PBE+D3(BJ) run on NbSbI (No. 156), in the unit cell of NbAsI finished: density of states within about 0.2 eV of the Fermi level = 0.761 states/eV per atom, mean Fermi velocity = 3.958 10⁵ m/s
DFT-r2SCAN run on TiTaWN3 (No. 6), external pressure of 1.5 GPa finished: longest distance from Ti to its first shell of neighbours = 2.208 Å, change in volume = -0.431 %
DFT-PBEsol run on BaCd2PSb (No. 156) finished: density = 6.048 g/cm³, mean distance to the nearest neighbour = 2.851 Å, lattice constant a = 4.583 Å, lattice constant c = 7.771 Å, mean distance from the Ba site to its 12 nearest neighbours = 3.637 Å
DFT-HSE06 run on SnGeO4 (Cmmm) finished: theoretical smallest direct gap = 2.834 eV
DFT-HSE06 run on KLaTi2O6 (No. 123), +1.2% isotropic strain within the (001) plane finished: theoretical smallest direct gap = 3.495 eV
rev-vdW-DF2 run on ScGe2InTe5 (No. 156) finished: density = 5.998 g/cm³, mean distance to the nearest neighbour = 2.914 Å, lattice constant a = 4.210 Å, lattice constant c = 17.01 Å, mean distance from the In site to its 6 nearest neighbours = 3.041 Å
DFT-PBEsol run on Mg2InAl3O8 (Cm) finished: density = 4.223 g/cm³, mean distance to the nearest neighbour = 1.909 Å, lattice constant a = 16.77 Å, lattice constant b = 3.176 Å, lattice constant c = 5.536 Å, β of the conventional cell = 96.66 °
MACE-MPA-0 (machine-learned potential) run on TiCo2Ni (No. 123) finished: formation energy = -0.36 eV per atom
DFT (LDA) run on TaMoSb2Cl2 (No. 187) finished: volume = 20.1 Å³ per atom
GFN1-xTB (tight binding) run on Ga4AlP2As3 (I-4m2) (remark: without LO-TO splitting) finished: highest zone-center phonon frequency = 352 cm⁻¹
DFT-PBE run on TaSi3C4 (No. 8), +0.5% isotropic strain within the (100) plane finished: density of states within about 0.2 eV of the Fermi level = 0.211 states/eV per atom, energy relative to the unstrained cell = 0.279 meV/atom, mean in-plane stress, positive in tension = 1.614 GPa
DFT-r2SCAN run on Pb2MgSeTe2 (No. 107) finished: hole mass (harmonic mean over directions) = 0.261 m_e